Computed values

[LAK] Pt2Si3 (P63/mmc): volume per atom = 16.1 Å³/atom